Computed values

Q: What does GW (G0W0 from PBE) give for Al2GeSiO7 (Cm)?
A: The computed Eg (direct) is 6.218 eV.

Q: What does PBE+SOC give for InAlSb2 (P-4m2) (at 8 GPa)?
A: The computed Eg (direct) is 0.916 eV.

In the lab, La2O3 (C-form, Ia-3) shows an optical gap of 5.6 eV (film, onset of strong absorption, UV absorption edge).
Task: estimate the PBE+D3(BJ) result for hexagonal La2O3 (P-3m1).
Answer: computed Eg (direct) 3.962 eV

Task: estimate the HSE06@PBE result for ordered Cs0.5Li1.5S (No. 164) (-1% biaxial strain in the (0001) plane).
Answer: computed Eg (direct) 3.829 eV